First-principles data

pyrite-type PdN₂ (Pa3̄, cubic), Lu on the Pd site, 1-in-8 replacement by PET-OMat-S (machine-learned potential) → energy of substitution -3.9 eV
FeAl6 (Cmcm), Sc substituting for Al (site 2 of 3), 1 in 24 by DFT-r2SCAN → energy of substitution -0.5 eV
Sr3TaAl2O9 (P-3m1), Zn substituting for Al, 1 in 6 by DFT-HSE06 → energy of substitution 7.3 eV
orthorhombic MoSTe (Pnma, orthorhombic), Br on the S site, 1-in-8 replacement by optB88-vdW (remark: doubtful: it includes the strain energy of another functional's geometry) → energy of substitution 1.4 eV
Pd2In3 (P-3m1), Fe substituting for Pd, 1 in 12 by BEEF-vdW (remark: doubtful: it includes the strain energy of another functional's geometry) → energy of substitution 1.7 eV
orthorhombic MoP₂ (Cmc2₁, orthorhombic), Ag on the Mo site, 1-in-12 replacement by DFT-r2SCAN → energy of substitution 4.1 eV
tetragonal CsAgCdTe₂ (I4̄m2, tetragonal), Zn on the Cd site, 1-in-5 replacement by mBEEF → energy of substitution 0.2 eV
weberite-type Ag₂Te₂O₇, vanadium on the Te site (site 2 of 2), 1-in-8 replacement by DFT-r2SCAN → energy of substitution -5.0 eV
triclinic RuP₃ (P1̄, triclinic), Sn on the P site (site 4 of 6), 1-in-36 replacement by vdW-DF2 (remark: doubtful: it includes the strain energy of another functional's geometry) → energy of substitution 2.3 eV
CuCNS (P63mc), In substituting for Cu, 1 in 18 by r2SCAN+D3(BJ) → energy of substitution 0.8 eV
orthorhombic ordered Mg₀.₇₅Hg₀.₂₅S (Cmmm, orthorhombic), N on the S site (next to 2 Hg and 4 Mg), 1-in-16 replacement by DFT-PBEsol → energy of substitution 3.1 eV
rhombohedral Rb₂K₂CdP₂ (R3̄m, rhombohedral), Ba on the Rb site, 1-in-8 replacement by optB88-vdW (remark: doubtful: it includes the strain energy of another functional's geometry) → energy of substitution -0.3 eV